Computed values

1. CdGeO3 ilmenite (space group #148): DFT-r2SCAN shear modulus μ 61 GPa, Young's modulus 163 GPa
2. YPtCu (space group Pnma): DFT-r2SCAN total magnetic moment per atom 0.00 μB per atom
3. orthorhombic Mg2ZnSe2S (space group #36): GW (G0W0@HSE06) calculated band gap E_g 4.47 eV
4. monoclinic Li3PaSe4(010) surface (space group #13): DFT-r2SCAN ionisation energy 5.80 eV
5. anti-PbCl2-type Cs2Se(001) surface: DFT-r2SCAN ionisation energy 2.81 eV
6. rutile MnF2 (space group #136): PBEsol+DMFT at 600 K, paramagnetic max. local √⟨m_z²⟩ (DMFT) 4.93 μB, largest long-lived local moment of the paramagnet along a single axis from dynamical mean-field theory 4.92 μB, PM-phase electronic gap within DMFT 5.72 eV [measured: band gap 9.0 eV (rutile)]
7. orthorhombic Ti3MnB4 (space group #47): DFT-r2SCAN (remark: the magnetic order is undecided) maximum local moment m_max 0.94 μB, magnetization 0.00 T, magnitude of the spin polarization at the Fermi level 0.00 %, energy advantage of parallel spin alignment over the best alternative arrangement -4 meV per magnetic atom
8. monoclinic Mg2Cd3TeS4 (space group #5): DFT-r2SCAN compression modulus 55 GPa
9. rhombohedral Ba2PCl (space group #166): DFT-r2SCAN shear modulus μ 17 GPa, Young's modulus 44 GPa
10. orthorhombic CsYMnSe3 (space group #63): DFT-r2SCAN volume per atom 31.1 Å^3/atom
11. Pr2Mo4O15 (space group P-1), (101) surface: DFT-r2SCAN (remark: 4f levels left out) ionisation energy 7.59 eV
12. RhBO3 (space group R-3c): DFT-r2SCAN compression modulus 231 GPa